First-principles data

zincblende boron monophosphide [F-43m], substitutional C on the B site, charge-neutral, 1 unpaired spin by r²SCAN (remark: sensitive to a small gap between the defect's levels) → C–P bond-stretching stiffness for each of the 4 P atoms closest to C 5.3 eV/Å²